Computed values

Calculations on gaseous InMe(OH) (name: hydroxo(methyl)indium) with ωB97X-D3(BJ) yield an internuclear separation R(In–C) of 2.185 Å, an internuclear separation R(In–O) of 2.010 Å and a C–In–O valence angle of 111 °.
With PBE0-D3(BJ), we obtain for gaseous In(iPr)3 an In-L bond length (L bound through C) of 2.198 Å, a central In atomic charge from intrinsic atomic orbitals of 0.88 e and a Bader partial charge on the In centre of 1.17 e.
With ωB97X-D3(BJ), we obtain for gaseous In(dmp)⁺ (doublet, cation of: (3-dimethylaminopropyl)indium) an In(center)–C(ligand) distance of 2.282 Å, an internuclear separation R(In–N) of 2.390 Å and a C–In–N valence angle of 82 °.
Calculations on gaseous In(CF3)2⁻ (singlet, anion of: bis(trifluoromethyl)indium) with ωB97X-D3(BJ) yield an In(center)–C(ligand) distance of 2.371 Å and an angle C-In-C of 90 °.